PBE predicts that PtNi3Sn2Si2 (Pm) has a mean distance from the Sn site to its 8 nearest neighbours of 2.782 Å. rev-vdW-DF2 predicts that W2Sn2SeTe7 (Pm) has a mean distance from the Sn site to its 8 nearest neighbours of 3.176 Å.